First-principles data

compound; space group; system; theory; remark; result
non-crystalline In–Ga–Zn oxide with [In]:[Ga]:[Zn] = 1:2:1; -; "O atom (neighbours Ga at 1.83 Å (which has 4 O), Ga at 1.87 Å (4 O), Zn at 1.97 Å (4 O); 2.59 Å from the defect) at interstitial H (charge 0; as H on metal; nearest metals Zn at 1.9 Å, Ga at 2.7 Å, Ga at 3.0 Å, Ga at 3.2 Å and Zn at 3.4 Å)"; LAK on r²SCAN geometries; "a learned potential made the glass; the structure isn't a minimum in HSE06; this form is never the stable one in HSE06"; "l = 0 component of the spin population in the atom's PAW augmentation sphere 0.004 electrons; p component of the local spin magnetization in the PAW sphere 0.031 electrons"
Zn substituting for one Si atom at a depth of 1.9 Å in Si-terminated TaSi2(10-12); -; -; r²SCAN+rVV10 on rescaled rev-vdW-DF2 geometries; the same calculation in rev-vdW-DF2 missed its lab check on pure metals; "Zn-for-Si substitution energy vs. solid zinc and silicon 1.33 eV; impurity segregation energy, E(this site) − E(same site type 4.2 Å deep) 0.31 eV"
VCl(H2O)5⁺ (aq); -; oct., spin mult. 4; ωB97M-V/SMD//B3LYP-D4 with 12 explicit outer waters; -; intrinsic atomic orbital charge summed over the explicit outer waters 0.39 e
boron diffusion toward the stepped Mo(321) surface from below; -; 1.8 B/nm², most stable site at 2.15–4.3 Å depth → most stable site at depth ≤ 2.15 Å; rev-vdW-DF2 + harmonic transition-state theory; not checked against measurements; "log₁₀ k (T = 200 °C, k in s⁻¹) 0.0; log₁₀ k (T = 300 °C, k in s⁻¹) 2.3; log₁₀ k (T = 400 °C, k in s⁻¹) 3.9"
H/Si(001)-(2×1), H-covered everywhere but the reaction site; -; reaction H* + Cl* → HCl(g) (recombinative desorption) at neighbouring atoms of two dimers in one row (Si-H and Ge-Cl), surface supercell of 2.36 nm²; r²SCAN+rVV10; "this method missed its lab check on barriers; a lower path may exist; the saddle may be that of another motion"; "ΔE‡ 2.67 eV; reverse activation barrier measured from the adsorbed final state 0.01 eV; effective energy barrier including the desorption step (largest climb from any state to any later state) 2.68 eV"
atomic O adsorbed on amorphous SiO2 with 2.1 OSiMe3 and 2.1 OH per nm²; -; coverage 0.69 per nm², reacted: CH3O (with CH3 from the surface, on Si); rev-vdW-DF2//r²SCAN+rVV10; "not checked against measurements; one small patch, and a learned potential made the glass; the surface is metastable, as it has a lower form; other products may be lower"; reactive adsorption energy from the gas (negative if exothermic) -5.58 eV
cubic gold; Fm-3m, cubic; isolated [110] nanowire with a diameter of 0.48 nm, made, 3 atoms/cell; r2SCAN; not checked against measurements; "per-atom excess energy E_exc vs. bulk (0 K) 1.174 eV atom⁻¹; excess energy per unit nominal surface area at 0 K 1.28 J/m^2"
OSG (SiCOH) with two methyl groups per three Si atoms (modeled as Si27C18O45H54); -; one Ar atom, closest guest–host pair Ar···H at 2.46 Å, in one cell's bottleneck centred 1.77 Å from the nearest atom of the glass without the guest; transition-state theory on r²SCAN+rVV10; "not checked against measurements; the glass is a bond-switching model; what the saddle joins is unconfirmed; the top is approximate, as no saddle converged; uncertain by an order of magnitude or more; a real film may be far more permeable"; "log10 P at 25 °C for that cell (dilute-gas permeability P in mol/(m·s·Pa)) -16.5; log10 P at 200 °C for that cell (dilute-gas permeability P in mol/(m·s·Pa)) -15.4; log10 P at 400 °C for that cell (dilute-gas permeability P in mol/(m·s·Pa)) -14.8"
Si–N bond cleavage in Si(CH3)(NH2)2-NHSiH3 (a cluster model of SiCN) by OH⁻ in aqueous solution; -; associative alternative to the lowest reaction path identified, at 1 M etchant with 3 more explicit waters; r²SCAN-D4/SMD//B3LYP-D4; "this method missed its lab check; ωB97M-V's Si-N barriers are far below those from measured etch rates"; overall free-energy barrier ΔG‡ (25 °C, largest climb from the reactants or any earlier minimum) 65.6 kJ/mol
CH2CNHCH* on Rh(111); -; -; rev-vdW-DF2; this method missed its lab check; energy of formation from CH4(g), NH3(g) and H2(g) 3.08 eV
transition state of the gas-phase silylation Ir(CH2CHCHCH2)Cp + SiH4 → Ir(CH2CHCHCH2)(SiH3) + CpH; -; step 1 of 2 along the singlet reaction coordinate; ωB97X-D3(BJ); -; "magnitude of the imaginary wavenumber 190 cm^-1; Ir–H bond length (additional bond between the reactants) 2.08 Å; Ir-H Mayer bond order (extra bond between the reactants) 0.14; net charge of the first reactant fragment from Hirshfeld population analysis 0.02 e"
Cl atom elimination from TaCl4(NC4H8) upon gas-phase electron capture to leave the TaCl3(NC4H8)⁻ anion; -; ligand: pyrrolidino; PBE0-D3(BJ)//ωB97X-D3(BJ); "not checked against measurements; a ground state's spin is unsure"; thermochemical threshold E_th(0 K) 2.93 eV
intermediate in the aqueous cleavage of the Si-O bond of Si(OSiH3)2(OH)-OSiH3 (a cluster model of SiO2) by OH⁻ with N(CH3)4⁺; -; "3 further explicit waters, etchant at 1 mol/L, its parts already together, associative path; at this point: adduct"; B3LYP-D4/C-PCM; -; Si–O distance to the leaving group 1.681 Å
RuCp2 adsorbed on β-Si3N4(0001) with 6.0 NH2 and 6.0 NH per nm²; -; adsorbed as the whole molecule, 0.67 per square nanometre; RPA+rSE@PBEsol//r²SCAN+rVV10; not checked against measurements; adsorption energy E_ads (negative = exothermic) -0.50 eV
orthorhombic iridium monosilicide; Pnma, orthorhombic; 0.2 atomic percent excess iridium; PBEsol + transition-state theory with r²SCAN vibrations; "the same calculation in r2SCAN missed its lab check on diffusion in compounds; the perfect crystal would probably distort at 0 K; a lower path may exist; the crystal distorts easily, so it may depend on the cell; may not be converged with the cell's size"; "activation energy for net-transport (non-tracer) diffusion of whole formula units along the a axis at 300 °C 2.69 eV; log10 D_a of whole formula units (D_a in cm²/s, net transport along a, not tracer) at 100 °C -41.7; log10 D_a of whole formula units (D_a in cm²/s, net transport along a, not tracer) at 300 °C -29.1; log10 D_a of whole formula units (D_a in cm²/s, net transport along a, not tracer) at 400 °C -25.6"
non-crystalline InGaZnO4 formed by cooling at 270 kelvin per picosecond; -; "O atom (bonded to 1 In and 2 Zn; 2.55 Å from the defect) at an O vacancy holding one H (charge -1; as H on metal; the missing O was bonded to 1 In, 1 Ga and 2 Zn; nearest metals Zn at 1.7 Å, Zn at 1.8 Å, Ga at 1.8 Å, In at 2.6 Å and Zn at 3.3 Å)"; LAK on r²SCAN geometries; "such values missed their lab check; a learned potential made the glass; it may ionize in a larger cell; metals trap two of the electrons, and in HSE06 such forms are almost never as stable as charge +1"; C_Q (e²qQ/h) of ¹⁷O 3.04 MHz
gas-phase dissociation ZrCl3(OiPr) → ZrCl3 + OiPr; -; -; B2GP-PLYP-D3(BJ)//ωB97X-D3(BJ); not checked against measurements; BDE(0 K) 5.26 eV
adsorbed CH3CH(CH2)CH3 on the Al/Ni-terminated (110) surface of NiAl; -; A = 0.94 nm²; rev-vdW-DF2; "the surface itself rearranges; at best metastable in rev-vdW-DF2; a forced packing, past saturation"; "electron work function at a surface coverage of 7.5 nm⁻² 3.94 eV; Bader net charge per adsorbed species (mean) at 7.5/nm² -0.63 e"
aqueous Ti(OH)3-OTi(OH)3 + H2SO4 reaction (Ti–O cleavage, TiO2 cluster model); -; 3 additional explicit water molecules, 1 M preassociated etchant, incoming ligand binds to the metal first; ωB97M-V/SMD//B3LYP-D4; "this method missed its lab check; a lower path may exist; the metal has fewer neighbors than in many solids, so may react far more easily than its film; the metal may hold too few waters; ωB97M-V's barriers on metals are below measured ones; forms with a further bridge, which can be much lower, were left out"; "overall free-energy barrier ΔG‡ (25 °C, largest climb from the reactants or any earlier minimum) 44.3 kJ/mol; log10 of the per-bond transition state theory rate in s⁻¹ at 25 °C with 1 M preformed etchant complex 5.0"
model native oxide of Cu: Cu2O(100), bridging OH coverage 5.6 per nm²; -; "reaction O-H* + HfCl4 → O-HfCl3* + HCl at a full inhibitor layer of butylphosphonic acid (bound by BuPO3H2 + OH* → PC4H10O3* + H2O; 5.6 per nm²), less one molecule per cell,, supercell area of 1.43 nm²"; r²SCAN+rVV10; "not checked against measurements; from a constrained structure, not a true saddle; the reference layer relaxed to a lower form; the true top may be higher"; "ΔE_TS (vs. separated reactants) 0.58 eV; E_a from the adsorbed state 1.08 eV; ΔE_TS = E_TS(with inhibitor) − E_TS(without inhibitor), best site on each surface 1.51 eV"
the gas-phase dissociation Ta(NtBu)(OH)3⁻ → Ta(NtBu)(OH)2⁻ + OH; -; -; ωB97M-V//ωB97X-D3(BJ); "not checked against measurements; the ion is at best metastable"; reaction energy for dissociation at 0 K 4.20 eV
Ne + W system (two neutral atoms in free space); -; lowest-energy state found, with respect to the isolated atoms; scalar-relativistic ωB97M-V; not checked against measurements; "interatomic potential at 0.6 Å 587.1 eV; interatomic potential at 0.7 Å 330.8 eV"
aluminum-doped ZrO2 in the polar Pca2_1 phase, Al on 6.25% of cation sites with compensating V_O on 1.56% of O sites; -; (111) film, +2% biaxial strain, Zr30Al2O63 SQS cell, single domain, axis 1 = long axis, axis 3 ∥ P (fluorite reference); LDA; not checked against measurements; "second-order elastic constant C44 65 GPa; second-order elastic constant C55 29 GPa; second-order elastic constant C66 82 GPa"
H at the Mo(110)/β-Si3N4(0001) coincidence interface; -; most stable interstitial site, one solute atom per 1.05 nm², matched at 15:2 surface cells, rotated by 19.5°, Si3N4 strained by 3.6% and 1.5%; r2SCAN; "not checked against measurements; an idealized interface, with no sites tried inside the Si3N4"; segregation energy with respect to the interstitial solute in bulk Mo (negative if bound) -1.09 eV